Calculated properties

When neutral V_O (site 1 of 4) in ordered YTa0.5Nb0.5O4 [C2] (24-atom cell, from the pure elements) is calculated with r²SCAN, the ΔE_f is 6.19 eV.
When the (110) surface of MoCrAl [I4mm] (6.5 Å film) is calculated with GGA-PBE (remark: doubtful), the WF is 4.80 eV.
When Hf_Zr in C15 ZrMo2 [Fd-3m] (1 in 8) is calculated with PET-OMat-S (machine-learned potential), the substitution energy is -0.08 eV.
We ran GGA-PBE on Al3BP4 [Cm] and found that its lattice parameter a is 13.86 Å, its cell parameter along the b axis is 3.703 Å, its c is 6.487 Å, its calculated density is 2.421 g/cm^3, its mean nearest-neighbour (NN) spacing is 2.195 Å and its conventional unit cell angle β is 117.3 deg.
When S_N (site 2 of 2) in δ-molybdenum mononitride [P63mc] (12.5% S) is calculated with GGA-PBEsol, the near-Fermi-level density of states (DOS, window half-width ≈ 0.4 eV) is 0.436 states/eV per atom.
We ran PET-OMat-S (machine-learned potential) on CoPd [Fd-3m] and found that its atomic volume is 13.4 A^3/atom.
When TiGeO4 (010) [Cmmm] (13.0 Å film) is calculated with WC, the calculated band gap is 1.31 eV.
When ordered CsAg2Cl2I0.5Br0.5 [Pm] is calculated with PET-OMat-S+D3(BJ) (machine-learned potential), the atomic volume is 30.8 A^3/atom.